First-principles data

rhombohedral CsAgF6 (R-3, no. 148) was studied in DFT (r2SCAN), where its net magnetization equals 0.00 Bohr magnetons per atom. SnSbTe (P-3m1) was studied in r2SCAN+rVV10, where its net magnetization equals 0.00 Bohr magnetons per atom. Within DFT (r2SCAN), TiGe2N4 (Imma) is found to have a net magnetization of 0.00 Bohr magnetons per atom. Within DFT (r2SCAN), rhombohedral ZrFe3 (R3m, no. 160) is found to have a net magnetization of 1.56 Bohr magnetons per atom. Within r2SCAN+U, NbV2O6 (C2/m) (remark: the magnetic order is undecided) is found to have a net magnetization of 0.33 Bohr magnetons per atom. ThCoSn (P-62m) was studied in DFT-PBEsol, where its net magnetization equals 0.00 Bohr magnetons per atom. Within r2SCAN+rVV10, trigonal InSn2Te (P-3m1, no. 164) is found to have a net magnetization of 0.00 Bohr magnetons per atom. orthorhombic RbRaAs (Pnma, no. 62) was studied in DFT (r2SCAN), where its net magnetization equals 0.00 Bohr magnetons per atom. Within DFT (r2SCAN), tetragonal Fe5B3 (I4/mcm, no. 140) is found to have a net magnetization of 1.45 Bohr magnetons per atom. Mn2SiO4 (Fddd) was studied in hybrid DFT (HSE06), where its net magnetization equals 0.00 Bohr magnetons per atom. Within r2SCAN+D4, rhombohedral elemental antimony is found to have a net magnetization of 0.00 Bohr magnetons per atom. Within DFT (r2SCAN), hexagonal scandium(III) fluoride (P-62c, no. 190) is found to have a net magnetization of 0.00 Bohr magnetons per atom.